Calculated properties

Within BLYP, In7NP3As3 (Imm2) is found to have a calculated E_LUMO − E_HOMO of 0.000 eV.
Br substituting for Se (site 3 of 4) in W3MoS2Se4Te2 (P3m1) (1 in 12) was studied in MACE-MPA-0 (machine-learned potential) (remark: doubtful: it includes the strain energy of another functional's geometry), where its energy of substitution equals 0.9 eV.
Cr2W3N5 (P-6m2) was studied in r2SCAN, where its unit cell dimension a equals 2.800 Å and its c equals 13.81 Å.
Within PBEsol, the CaSrO4 (010) surface (C2/m) (9.5 Å film) is found to have a specific surface energy of 0.6 J/m2.
LaTaO4 (I41/a) was studied in r2SCAN, where its unit cell dimension a equals 5.410 Å, its c equals 11.59 Å, its density equals 7.516 g cm⁻³, its average nearest-neighbor distance equals 1.980 Å and its smallest interatomic separation equals 1.875 Å.
Within vdW-DF2, Te substituting for Bi in MgBi2O6 (P42/mnm) (1 in 8) (remark: doubtful: it includes the strain energy of another functional's geometry) is found to have an energy of substitution of -1.1 eV.
The (100) surface of Ca2Ir2Ni (Immm) (4.3 Å film) was studied in v2-sregTM (remark: doubtful: the average over energy may be far from the value at the Fermi level itself, and can even change the other way), where its density of electronic states g(E) within roughly 0.2 eV on either side of the Fermi level equals 1.017 states/eV per atom.
A Sc_Ti center (site 2 of 2) in TiBaO3 (C2221) (1 in 6) was studied in r2SCAN-L (remark: doubtful: it includes the strain energy of another functional's geometry), where its energy of substitution equals 1.6 eV.
Within MACE-MPA-0 (machine-learned potential), Al2Rh3Mo (P4/mmm) (remark: without LO-TO splitting) is found to have a maximum zone-center phonon frequency (no LO-TO splitting) of 352 cm⁻¹.
A 2D slab of SrGe2As2 (R-3m) (2 layers) was studied in HSE06, where its calculated direct gap E_g,dir equals 0.473 eV.
Within PBEsol+DMFT, a V_Ir^× center (site 1 of 3) in CoIr2Sc3 (P-3m1) (36-atom cell) is found to have a long-time d-shell moment in the paramagnet (maximum over sites) of 0.295 μB and a largest instantaneous d-shell magnetic moment of 1.457 μB.
CoBaO3 (Cmcm) was studied in CHGNet 0.3.0 (machine-learned potential), where its bulk modulus equals 40 GPa.